delafossite CuInO2 [R-3m] / DFT (PBEsol) / Voigt–Reuss–Hill shear modulus 37.06 GPa / Hill-averaged Young's modulus 101.8 GPa / elastic tensor component C11 178.1 GPa / elastic tensor component C12 77.74 GPa / elastic tensor component C13 109.1 GPa